First-principles data

hybrid DFT (HSE06) gives diindium pentatelluride [I4/m] ((001) plane strained biaxially by -4.5%) a lowest zone-center optical phonon frequency (negative if imaginary) of 43.54 cm^-1.
PET-MAD-S 1.6 (machine-learned potential) predicts that AlIn4Sb5 [Imm2] has a lowest zone-center optical phonon frequency (negative if imaginary) of 37.38 cm^-1, a κl,avg (300 K) of 9.783 W m-1 K-1 and an orientation-averaged phonon thermal conductivity at 300 K for isotopically pure material of 9.829 W m-1 K-1.
DFT (r2SCAN) predicts that paramontroseite VO2 [Pnma] (+2% biaxial strain in the (001) plane, other dimensions held) has a lowest zone-center optical phonon frequency (negative if imaginary) of -50.34 cm^-1.
PET-OMat-S (machine-learned potential) gives Pt5Rh [C2/m] a lowest zone-center optical phonon frequency (negative if imaginary) of 74.53 cm^-1.
PET-OMat-S (machine-learned potential) predicts that half-Heusler PdTiGe has a lowest zone-center optical phonon frequency (negative if imaginary) of 202.6 cm^-1, a κl,avg (300 K) of 23.40 W m-1 K-1 and an orientation-averaged phonon thermal conductivity at 300 K for isotopically pure material of 25.18 W m-1 K-1.
r2SCAN+D4 gives delafossite silver aluminate [R-3m] ((10-10) plane strained biaxially by +2.4%) a lowest zone-center optical phonon frequency (negative if imaginary) of 97.41 cm^-1, an ε∞ (isotropic average) of 5.393 and an orientationally averaged refractive index in the long-wavelength limit of 2.322.
DFT (r2SCAN) predicts that GaIn3TeS3 [Pm] has a lowest zone-center optical phonon frequency (negative if imaginary) of 42.33 cm^-1, an ε∞ (isotropic average) of 9.229 and an orientationally averaged refractive index in the long-wavelength limit of 3.038.
DFT-PBEsol predicts that tetragonal barium metaplumbate ((100) plane strained biaxially by -2%) has a lowest zone-center optical phonon frequency (negative if imaginary) of -99.00 cm^-1.
DFT (LDA) predicts that TlTeH [P-1] ((100) plane strained biaxially by +1.6%) (remark: doubtful: the result may have an error that comes from the set-up or the analysis) has a lowest zone-center optical phonon frequency (negative if imaginary) of -179.6 cm^-1.
DFT-PBEsol predicts that MgZn5Se2Te4 [P3m1] has a lowest zone-center optical phonon frequency (negative if imaginary) of 23.57 cm^-1.
DFT (r2SCAN) predicts that WTa2HfO10 [P4mm] has a lowest zone-center optical phonon frequency (negative if imaginary) of -25.15 cm^-1.
SevenNet-0 (machine-learned potential) predicts that WInO4 [P21/c] (-3.6% uniaxial strain along [100]) has a lowest zone-center optical phonon frequency (negative if imaginary) of 79.80 cm^-1.